* amorphous Al2O3 with 7.2×10¹⁴ OH/cm², reaction O-H* + Ru(EtCp)2 → O-Ru(EtCp)* + EtCpH (Ru(EtCp)2 = bis(ethylcyclopentadienyl)ruthenium) at a full inhibitor layer of butylphosphonic acid (bound by BuPO3H2 + OH* → PC4H10O3* + H2O; 5.4 per nm²), less one molecule per cell,, surface cell area 1.11 nm²: r2SCAN+rVV10 (remark: not checked against measurements; a structure isn't fully relaxed; from a constrained structure, not a true saddle; one patch of a glass that a learned potential made; the reference layer relaxed to a lower form; the slab has a lower form) ETS relative to the separated reactants 5.26 eV, activation barrier from the adsorbed state 6.11 eV, shift of the transition-state energy by the inhibitor, inhibited less uninhibited surface, each at its best site 4.39 eV